DFT results

isolated Ag atom on suspended defect-free single-layer 2H-WSe2, strained 6% biaxially in tension by r2SCAN+rVV10 (remark: this method missed its lab check; may not be converged) => binding energy (at its deepest site, against the free atom, positive if bound) 0.85 eV, energy relative to the free atom (at the transition state for passing through) 0.89 eV, energy relative to bulk Ag (at its deepest site) 2.31 eV, energy relative to bulk Ag (at the transition state for passing through) 4.06 eV
Zr(NEtMe)4 adsorbed on α-quartz SiO2(0001) with 9.7 geminal silanols per nm², coverage 0.70 per nm², reacted: ZrC12H33N4 (with H from the surface, on O), 1 C-H bond opened and 1 N-H bond formed by ωB97M-V//r2SCAN+rVV10 (remark: the same calculation in r2SCAN+rVV10 missed its lab check; other products may be lower) => reactive adsorption energy from the gas (negative if exothermic) -2.20 eV
Zn at the Σ3 (111)[1-10] symmetric tilt grain boundary in fcc Cu, one solute atom per 0.66 nm² by RPBE (remark: only its sign in r2SCAN was checked against measurements) => Rice-Wang change in the work of separation per solute atom (negative if embrittling) (solute at its most stable site on either fracture surface) -0.21 eV
[SnF(OH)3(H2O)2]⁰(aq), octahedral, S = 0 by ωB97M-V/SMD//B3LYP-D4 with 12 explicit outer waters => total intrinsic atomic orbital charge on the outer waters 0.10 e
atomic N adsorbed on chlorinated monoclinic HfO2(-111), with 2.3 terminal Cl and 6.9 bridging Cl per nm², coverage of 0.76 × 10¹⁴ cm⁻² by ωB97M-V//r2SCAN+rVV10 (remark: not checked against measurements; at best metastable, as a reacted form is lower in r2SCAN+rVV10) => adsorption energy (negative if bound) -0.69 eV, adsorption energy (against half a free N2 molecule) 4.32 eV
wurtzite GaN with B on 16.7% of the cation sites, (0001) film at -2% biaxial strain, one quasi-random Ga40B8N48 cell, single domain by DFT-PBEsol (remark: not checked against measurements) => elastic constant C11 428 GPa, elastic constant C12 169 GPa, elastic constant C13 106 GPa, elastic constant C33 420 GPa, elastic constant C44 101 GPa
SiMe3Cl adsorbed on bare NiSi(010), in the setting Pnma, whose b is the shortest axis, 0.89 intact molecules per nm² by vdW-DF2 (remark: not checked against measurements; the thin slab distorts; the surface is metastable, as it has a lower form; at best metastable, as a reacted form is lower in r2SCAN+rVV10) => adsorption energy (negative if bound) -0.39 eV
gas-phase reaction MoO2F2 → MoO2F + F by CCSD(T)//PBE0-D3(BJ) => reaction enthalpy at 298 K 537.6 kJ/mol
AbC AcB-stacked antiparallel bilayer ZrSe2, +2% in-plane biaxial strain, sites labeled bottom to top, uppercase for anions and lowercase for cations by optB86b-vdW (remark: not checked against measurements) => valence band maximum relative to the vacuum above -5.801 eV, conduction band minimum relative to the vacuum above -5.244 eV
gaseous SnH⁻, triplet, anion of: tin monohydride by ωB97X-D3(BJ) => zero-point energy 0.098 eV, harmonic wavenumber 1573 cm-1
HfCl3(AsH3)⁺ formation from gaseous HfCl4(AsH3)⁺ by neutral loss of Cl by ωB97M-V//ωB97X-D3(BJ) (remark: not checked against measurements) => dissociation energy at 0 K 1.70 eV
InGaZnO4 in the amorphous state, Zn atom (bonded to 4 O; 2.60 Å from the defect) at interstitial H (charge -1; as a hydroxyl; nearest metals Zn at 2.3 Å, Ga at 2.4 Å, Zn at 2.6 Å, Ga at 2.7 Å and Zn at 2.7 Å) by DFT-r2SCAN (remark: such values missed their lab check; a learned potential made the glass; the structure isn't a minimum in HSE06; it may ionize in a larger cell; metals trap two of the electrons, and in HSE06 such forms are almost never as stable as charge +1; includes a lasting rearrangement of the glass) => quadrupole coupling C_Q of ⁶⁷Zn 17.9 MHz, field-gradient asymmetry η 0.44
a-InZnO (In:Zn = 5:1), O atom (bonded to 2 In and 1 Zn at 1.93 to 2.09 Å), no defects, quench #2 by LAK on r2SCAN geometries (remark: such values missed their lab check; a learned potential made the glass) => quadrupole coupling C_Q of ¹⁷O 4.20 MHz
gaseous Ni(OAc)⁻, triplet, anion of: (acetato)nickel by ωB97X-D3(BJ) (remark: a ground state's spin is unsure) => zero-point energy 1.385 eV, lowest harmonic wavenumber 17 cm-1, highest harmonic wavenumber 3158 cm-1
gaseous AlH(vinyl), name: hydrido(vinyl)aluminium by ωB97M-V//ωB97X-D3(BJ) => change in the cation's energy on relaxing from the neutral's geometry -0.84 eV, change in the anion's energy on relaxing from the neutral's geometry -0.38 eV
a-InZnO (In:Zn = 1:2), Zn atom (with a share of the trapped electrons; neighbours O at 1.96, 2.06 and 2.07 Å; nearest metal In at 2.62 Å; 2.63 Å from the defect) at interstitial H (charge -1; as a hydroxyl; nearest metals Zn at 2.3 Å, Zn at 2.6 Å, Zn at 2.6 Å, Zn at 2.6 Å and Zn at 2.7 Å) by HSE06 ΔSCF on r2SCAN geometries (remark: not checked against measurements; a learned potential made the glass; it may ionize in a larger cell; metals trap two of the electrons, and in HSE06 such forms are almost never as stable as charge +1; without the cell's charged background, about 0.2 eV higher per unit of positive charge) => core-level Zn 2p binding-energy shift (relative to its element's mean in the defect-free film) -0.13 eV